crystal, space group, theory, result
HfO(CO3), No. 14, r2SCAN+rVV10, density 5.86 g/cm³; energy above competing phases 74 meV/atom; cohesive energy 6.85 eV/atom
Ni3CoFeRuO8, No. 160, r2SCAN+U, density 5.85 g/cm³